When the reaction SiH3CH3(g) + H* → SiH2CH3* + H2(g) (exchange with a surface group; the molecule's Si atom gives one of its own H atoms to the leaving group, and takes the surface's) at a surface Si atom on H-terminated Si(110) (lateral cell size 1.25 nm²) is calculated with transition-state theory on rev-vdW-DF2//r2SCAN+rVV10 (remark: not checked against measurements; a lower path may exist), the log10 of the gas-surface reaction rate per available site (s⁻¹) at a reactant partial pressure of 1 Torr and 400 °C is -12.2, the log10 of the gas-surface reaction rate per available site (s⁻¹) at a reactant partial pressure of 1 Torr and 600 °C is -8.3, the log10 of the gas-surface reaction rate per available site (s⁻¹) at a reactant partial pressure of 1 Torr and 800 °C is -5.9, the log10 of the gas-surface reaction rate per available site (s⁻¹) at a reactant partial pressure of 1 Torr and 1000 °C is -4.2 and the log10(kf/s⁻¹) at 400 °C starting from the adsorbed pre-reaction complex is -4.0.